Simulation summary

1. β-gallia (#12), point defect Rh_Ga, octahedral Ga position, charge q = 0, defect density 1e20 cm⁻³: HSE06 (partly with r²SCAN force constants) + T-matrix and Boltzmann transport (remark: the same calculation in r2SCAN missed its lab check; the longest shear waves are probably too slow) average phonon-defect scattering rate at 1 THz due to the mass difference only 0.019 ns⁻¹